Simulation summary

According to r2SCAN+rVV10, C₇H₃N₃O₄ (Pbcn, orthorhombic) has a per-atom electron population of the occupied N(2p) states of 2.4 and a nitrogen 2p band centre (filled states only, valence band top at zero) of -5.16 eV.